Simulation summary

vanadium aluminum carbide V₂AlC (P6₃/mmc, No. 194), vacancy-mediated migration of Zr, on Al's site, paired with a vacancy of Al | DFT (r2SCAN) | magnetic moment of Zr in the lowest-energy state: 0 Bohr magnetons | relaxation volume in the lowest-energy state: 6.9 Å³ | d_min(Zr-V) in the lowest-energy configuration: 2.77 Å | d_min(Zr-Al) in the lowest-energy configuration: 2.92 Å